(010) 180° domain wall in orthorhombic Pca21 ZrO₂, with the tetragonal pattern reversed and the polar layers shifted by half a cell, strained across the polar axis by +3% along a and 0% along b by r²SCAN+rVV10 => d_mean(Zr) inside a domain 2.177 angstrom, ⟨d(Zr)⟩ at the DW 2.181 angstrom, mean bond length of Zr at the moving wall's transition state 2.164 angstrom